| Formula | System | Functional | Remark | Result |
|---|---|---|---|---|
| α-cristobalite SiO2(101) slab terminated by single silanols at a coverage of 4.9 nm⁻² | reaction O-H* + MoCl5 → O-MoCl4* + HCl, 1.63 nm² of surface per supercell | rev-vdW-DF2//r²SCAN+rVV10 | r2SCAN+rVV10 missed its lab check on barriers; a lower path may exist; a proton moves first, over the path's highest saddle | transition-state energy (relative to the separated reactants, after a proton's move) -0.82 eV; transition-state energy of a proton's move on adsorption (relative to the separated reactants) -0.26 eV |
| clean (100)-oriented TiN surface | reaction [C4H10N]* + MoO2Cl2 → Cl* + [C4H10N]MoO2Cl* at a full inhibitor layer of butylamine (bound by BuNH2 → C4H10N* + ½ H2; 5.6 per nm²), less one molecule per cell,, supercell area 1.78 nm², p_gas = 10 Pa | transition-state theory on r²SCAN+rVV10 | not checked against measurements; from a constrained structure, not a true saddle; in the adsorbed product the ligand only bridges to the surface; no saddle was found; the product can fall back, so it assumes a further step that takes 1 s; the separated products may be too high; with estimated vibrations | log10 of the net rate per site in s⁻¹, ignoring competing reactions (250 °C) -1.3; log10 of the net rate per site in s⁻¹, ignoring competing reactions (400 °C) -1.0; log10 of the net rate per site in s⁻¹, ignoring competing reactions (550 °C) -0.8 |
| a-HfO2 with a surface OH coverage of 6.7 per nm² | reaction [C6H6N]* + Hf(OiPr)4 → OiPr* + [C6H6N]Hf(OiPr)3 (Hf(OiPr)4 = tetraisopropoxohafnium) at a full inhibitor layer of aniline (bound by aniline + OH* → C6H6N* + H2O; 4.2 per nm²), less one molecule per cell,, 1.19 nm² of surface per supercell | optB88-vdW//r²SCAN+rVV10 | not checked against measurements; in the adsorbed product the ligand only bridges to the surface; one patch of a glass that a learned potential made | reaction energy (from the separated reactants to the adsorbed products) -1.10 eV |
| clean Cu(111) surface | reaction Ru(EtCp)2 → C14H17Ru* + H* (by C-H scission; Ru(EtCp)2 = bis(ethylcyclopentadienyl)ruthenium) at a full inhibitor layer of isopropanol (bound by iPrOH → C3H7O* + ½ H2; 3.4 per nm²), less one molecule per cell,, 1.48 nm² of surface per supercell | r²SCAN+rVV10 | not checked against measurements; the inhibitors move aside, over an unknown barrier | transition-state energy (relative to the separated reactants) 0.36 eV; activation barrier (from the adsorbed state) 1.39 eV; shift of the transition-state energy by the inhibitor (inhibited less uninhibited surface, each at its best site) 0.40 eV; reaction energy (from the separated reactants to the adsorbed products) -0.38 eV |
| clean W(110) surface | tris(tert-butoxy)(hydroxy)silane adsorbed on a full inhibitor layer of butanethiol (bound by BuSH → C4H9S* + ½ H2; 6.1 per nm²), less one molecule per cell,, supercell area 1.48 nm², p_gas = 10 Pa | transition-state theory on rev-vdW-DF2//r²SCAN+rVV10 | not checked against measurements; the reference layer relaxed to a lower form; with estimated vibrations | log10 of the equilibrium fractional coverage by the intact molecule, ignoring reactions (250 °C) -10.3 |
| bare Ru(0001) | reaction C6H18NSi2* → CH2* + C5H16NSi2* at a full inhibitor layer of hexamethyldisilazane (bound by SiMe3(NHSiMe3) → Si2C6H18N* + ½ H2; 1.9 per nm²), 1.57 nm² cell | transition-state theory on rev-vdW-DF2//r²SCAN+rVV10 | r2SCAN+rVV10 missed its lab check on layers' densities and losses; faster ways of decomposing weren't searched; the product can fall back, so it assumes a further step that takes 1 s; the products may lie far above their lowest places; with estimated vibrations | log10 of the net rate per site in s⁻¹, ignoring competing reactions (150 °C) 4.8; log10 of the net rate per site in s⁻¹, ignoring competing reactions (250 °C) 3.8; log10 of the net rate per site in s⁻¹, ignoring competing reactions (350 °C) 3.1; log10 of the net rate per site in s⁻¹, ignoring competing reactions (450 °C) 2.6 |